First-principles data

With DFT-PBEsol, we obtain for ZrTiCuIn [P4mm] an electrical resistivity at 300 K of 47.8 μΩ·cm. Calculations on ZrSnSe4 [P2/m] with HSE06+D3(BJ) yield a lowest optical-branch frequency at the BZ center (negative for an imaginary mode) of 36.44 1/cm. Experimentally, KTaO3 (cubic perovskite, Pm-3m) has a density of 7.012 g/cm³. With DFT-PBEsol, we obtain for KTaO₃ (potassium tantalum oxide) [Cmmm] a ρ_calc of 6.668 g/cm3, a nearest-neighbor distance averaged over all atoms of 2.132 Å, an a of 5.821 Å, a cell length b of 11.63 Å, a lattice constant c of 3.946 Å and a shortest Ta nearest-neighbor distance of 1.975 Å. With DFT-HSE06, we obtain for Mg4SnS4Te [R3m] (on the lattice of Cd4SnS4Te) a computed E_gap of 1.45 eV.